PET-OMAD-S (machine-learned potential) gives tetragonal ordered Cu4Sn0.5Ge0.5 (space group P422, No. 89) (remark: doubtful: the cell and its end members may not have kept one structure) a ΔH_mix relative to Cu4Ge (P4/nbm) and Cu4Sn (P4/nbm) of 12.52 meV/atom.